HSE06 run on CsK2InBr4 in I4/mmm, at 4 GPa finished: electron effective mass m* = 0.39 mₑ
HSE06+D3(BJ) run on C₄H₁₀Br₂CuN₁₀ in P-1, 2 GPa (remark: doubtful) finished: electron effective mass m* = 6.12 mₑ
r2SCAN run on Mg₅ZnS₄TeSe in Pm finished: electron effective mass m* = 0.27 mₑ
PBEsol run on Mg3GeZn3O7 in R3m, on the lattice of Mg3CdZn3O7 (remark: doubtful: the gap is so narrow that the bands may be inverted) finished: electron effective mass m* = 0.33 mₑ
WC run on LaLiCdAs₂ in P3m1, (0001) biaxial strain, ε∥ = +1.5%, ε⊥ = 0 (remark: doubtful) finished: electron effective mass m* = 0.14 mₑ
HSE06 run on Ga₂Al₂NP₃ in Cm, +2% isotropic strain within the (100) plane finished: electron effective mass m* = 0.23 mₑ
PBEsol run on MgCdZnSe₃ in P6₃mc finished: electron effective mass m* = 0.10 mₑ
PBEsol run on Zn₂La₃YO₈ in Amm2 finished: electron effective mass m* = 0.55 mₑ
SCAN run on tetragonal beta-Bi₂O₃, +0.5% isotropic strain within the (001) plane finished: electron effective mass m* = 0.34 mₑ
rVV10 run on C₄H₁₀N₄Se₂ in P2₁/c finished: electron effective mass m* = 0.99 mₑ
EV93 run on S in R-3, at 1.5 GPa (remark: doubtful) finished: electron effective mass m* = 1.21 mₑ
WC run on Pb2ZrSnO6 in Pmm2, -1% biaxial strain in the (001) plane finished: electron effective mass m* = 0.33 mₑ